| formula | space group | case | functional | remark | calculated energy band gap [eV] | measured |
|---|---|---|---|---|---|---|
| KCuS | Pnma | - | DFT (r2SCAN) | - | 1.95 | - |
| ZnSnSb$_{2}$ (zinc tin antimonide) | I-42d | +1.5% isotropic strain within the (110) plane | GAM | - | 0.00 | unstrained ZnSnSb2 (chalcopyrite, I-42d): band gap 0.4 eV (298 K) |
| ordered LiInSe$_{1.5}$Te$_{0.5}$ | C2 | at the lattice parameters of Li$_{2}$Ga$_{2}$Se$_{3}$Te | DD-PBE0 | - | 2.70 | - |
| Sn$_{2}$GeC$_{5}$ | P3m1 | - | hybrid DFT (HSE06) | - | 0.00 | - |
| Cd$_{2}$Zn$_{4}$SOTe$_{4}$ | C2 | - | SCAN | - | 0.39 | - |
| AlSbSiS | P3m1 | - | rev-vdW-DF2 | - | 0.75 | - |
| NbMo$_{5}$ | P4/mmm | - | hybrid DFT (HSE06) | - | 0.00 | - |
| FeNbO4 | Cmmm | - | PBEsol+DMFT | not the ground state | 1.58 | FeNbO4 (phase not stated): optical gap 2.05 eV (indirect, photoelectrolysis quantum efficiency) |
| NiGaO$_{3}$ | P6$_{3}$/mmc | - | HSEsol | - | 0.00 | - |
| Sc$_{4}$InAlN$_{6}$ | C2/m | - | DSH | - | 2.39 | - |
| Cr$_{2}$PtAu$_{5}$ | I4/mmm | - | hybrid DFT (HSE06) | - | 0.00 | - |
| CdAlGaSe2Te2 | C2 | - | r2SCAN50+SOC | - | 4.37 | - |